formula & symmetry & system & functional & remark & core-level Hf 4f binding-energy shift (relative to the perfect crystal) [eV] \\
\hline
HfSiO4 & I41/amd & P on Si's site next to a vacancy of O, charge +1, atom: Hf with 7 O at 2.04 to 2.25 Å, 2.2 Å from the defect & HSE06 ΔSCF on r2SCAN geometries & such values missed their lab check, which had only other elements; the frozen core may make Hf's shifts 10 to 20% too large & 0.51 \\